Simulation summary

When rhombohedral Pt$_{2}$Sr$_{3}$ (R$\bar{3}$, no. 148) is calculated with r²SCAN, the Pt–Pt nearest-neighbor distance is 2.96 Å and the closest Sr–Pt contact distance is 3.05 Å. We ran r²SCAN on tetragonal CuHfLa (P4/nmm, no. 129) and found that its closest Hf–Cu contact distance is 2.75 Å and its closest La–Cu contact distance is 3.21 Å. We ran r²SCAN on cubic CaEuH$_{6}$Re (F$\bar{4}$3m, no. 216) and found that its closest Re–H contact distance is 1.77 Å, its closest Ca–H contact distance is 2.61 Å and its closest Eu–H contact distance is 2.61 Å. When tetragonal Hf$_{4}$Mn (I4/m, no. 87) is calculated with r²SCAN, the closest Hf–Mn contact distance is 2.72 Å. We ran r²SCAN+U on monoclinic Cr$_{2}$O$_{12}$Se$_{4}$Zn (Pc, no. 7) and found that its closest Se–O contact distance is 1.66 Å, its closest Cr–O contact distance is 1.95 Å and its closest Zn–O contact distance is 1.98 Å. We ran r²SCAN on monoclinic Ag$_{4}$FSe (P2$_{1}$/m, no. 11) and found that its closest Ag–F contact distance is 2.21 Å and its closest Ag–Se contact distance is 2.58 Å. We ran r²SCAN on cubic AlCoHfRh (F$\bar{4}$3m, no. 216) and found that its closest Co–Al contact distance is 2.67 Å, its closest Hf–Co contact distance is 2.67 Å and its closest Hf–Rh contact distance is 2.67 Å. We ran r²SCAN+U+rVV10 on trigonal Br$_{6}$TiV (P$\bar{3}$1m, no. 162) and found that its closest Ti–Br contact distance is 2.53 Å and its closest V–Br contact distance is 2.59 Å. When Rh4Al (I4/m) is calculated with r²SCAN, the closest Rh–Al contact distance is 2.66 Å. When Ta3Pd (Cmmm) is calculated with r²SCAN, the closest Ta–Pd contact distance is 2.75 Å and the Ta–Ta nearest-neighbor distance is 2.82 Å. We ran r²SCAN+rVV10 on TlAg2AsSe4 (I222) and found that its closest As–Se contact distance is 2.34 Å, its closest Ag–Se contact distance is 2.59 Å and its closest Tl–Se contact distance is 3.32 Å. We ran r²SCAN on Ra2YBiO6 (Fm-3m) and found that its closest Bi–O contact distance is 2.11 Å, its closest Y–O contact distance is 2.24 Å and its closest Ra–O contact distance is 3.07 Å. When monoclinic C$_{2}$La$_{2}$Mn (C2/m, no. 12) is calculated with r²SCAN, the closest Mn–C contact distance is 1.82 Å and the closest La–C contact distance is 2.51 Å. We ran r²SCAN on hexagonal IrMg$_{2}$Sb (P6$_{3}$/mmc, no. 194) and found that its closest Ir–Sb contact distance is 2.63 Å and its closest Mg–Ir contact distance is 2.77 Å. When orthorhombic GeNi$_{2}$Si (Pmc2$_{1}$, no. 26) is calculated with r²SCAN, the closest Ni–Si contact distance is 2.27 Å and the closest Ni–Ge contact distance is 2.32 Å. When PdPt7Bi2P2 (I4/mmm) is calculated with r²SCAN, the closest Pt–P contact distance is 2.28 Å, the closest Pd–Pt contact distance is 2.78 Å and the closest Pt–Bi contact distance is 2.82 Å.